First-principles data

r²SCAN run on amorphous Ti38B25N37 with one Ti atom replaced by P, averaged over sites (remark: a learned potential made the glass) finished: P Bader charge = 0.30 e, volume assigned to phosphorus by Bader partitioning of the charge density = 16.5 Å3, P magnetic moment = 0 μ_B, first-neighbour distance of the P atom = 1.75 Å
r²SCAN run on zinc-blende GaP [F-43m], Mg on Ga's site next to a vacancy of P, charge +2 finished: ⟨q_Bader⟩ over 3 P atoms at 3.0 Å from the defect centre = -1.10 e, ⟨q_Bader⟩ over 3 Ga atoms at 3.6 Å from the defect centre = 0.73 e, ⟨q_Bader⟩ over 4 P atoms at 4.1 Å from the defect centre = -0.79 e, ⟨q_Bader⟩ over 3 Ga atoms at 4.7 Å from the defect centre = 0.80 e, ⟨q_Bader⟩ over 3 P atoms at 5.0 Å from the defect centre = -0.79 e
r²SCAN run on P on Ti's site in amorphous TiB2, mean over sites (remark: a learned potential made the glass) finished: P Bader charge = -0.60 e, volume assigned to phosphorus by Bader partitioning of the charge density = 15.5 Å3, P magnetic moment = 0 μ_B, first-neighbour distance of the P atom = 1.97 Å